DFT results

| crystal | case | functional | remark | ¹³C isotropic hyperfine parameter a$_{iso}$ [MHz] | dipolar ¹³C hyperfine coupling constant T (A∥ = a$_{iso}$ + 2T) [MHz] | ∫(ρ↑ − ρ↓) dV over the atom's Voronoi cell [electrons] |
|---|---|---|---|---|---|---|
| 4H-SiC | nearest-neighbor O$_{C}$–O$_{i}$ pair, 4H polytype, charge +1, spin 1/2, on the hexagonal site of C, about Cs symmetry, nucleus: C with 4 Si at 1.87 to 1.89 Å, 4.68 Å from the atom with the most spin | PBEsol on HSE06 geometries | this charge is never the stable one | 18.9 | 1.73 | 0.019 |